r2SCAN+rVV10 predicts that wurtzite AlN with Y on 50% of the cation sites (stress-free, one quasi-random Al24Y24N48 cell) (remark: this method missed its lab check) has an electromechanical coupling kt² of 21.7 %.
GGA-PBEsol gives Ca-Zr co-doped wurtzite GaN with 8.33% Ca and 8.33% Zr on the cation sites (stress-free, Ga40Ca4Zr4N48 SQS supercell, one configuration) (remark: not checked against measurements) an electromechanical coupling kt² of 3.7 %.